{"formula": "PbCdSSe", "sg": "R3m", "xc": "PBEsol", "remark": "doubtful: it includes the strain energy of another functional's geometry", "E_form [eV per atom]": -0.5}
{"formula": "K4Zn3CdO6", "sg": "P1", "xc": "PBEsol", "hole eff. mass (directional harmonic avg.) [mₑ]": 0.674, "formation energy referenced to the P21/c phases of K2Cd2O3 and K2Zn2O3 [meV per atom]": 2.724}
{"formula": "HfTiO4", "sg": "Pmn21", "xc": "PET-MAD-S 1.6+D3(BJ) (machine-learned potential)", "mean atomic volume [A^3/atom]": 11}
{"formula": "BiSbTe3", "case": "Sn at the Bi position (Sn_{Bi}) in a sheet, substituted fraction x = 1/4", "xc": "PBE+D3", "remark": "doubtful: the moment doesn't fit the electron count, so bands are partly filled on this k-mesh", "total magnetization of the cell [Bohr magnetons]": 0.777, "largest single-site spin moment (m_max) [Bohr magnetons]": 0.076}